[DFT-r2SCAN] tetragonal La2IrPd3Sn4 (space group P-4m2): quadrupole coupling size (Ir) = 190 MHz, highest NQR line (Ir) = 94.8 MHz
[r2SCAN with HSE06 band edges] β-Ba2TiO4, point defect Ba_i, at the allowed chemical potentials that minimize its formation energy (remark: further charges may be stable): formation energy with Fermi level in mid gap = 0.55 eV